According to r²SCAN, CaN<sub>2</sub> [I4/mmm, tetragonal] has a lowest optical vibration at Γ of 278 cm⁻¹ and a highest vibration at Γ, without the longitudinal shift of 1570 cm⁻¹.
At the r2SCAN+rVV10 level, monoclinic LiBO<sub>2</sub> shows a lowest optical vibration at Γ of 116 cm⁻¹ and a highest vibration at Γ, with the longitudinal shift of 1608 cm⁻¹.
According to r2SCAN+rVV10, MgF2 [I41/amd] has a lowest optical vibration at Γ of 153 cm⁻¹ and a highest vibration at Γ, with the longitudinal shift of 642 cm⁻¹.
At the GGA-PBE level, LaIr2B2C [I4/mmm] shows a lowest optical vibration at Γ of 98 cm⁻¹ and a highest vibration at Γ, without the longitudinal shift of 1185 cm⁻¹.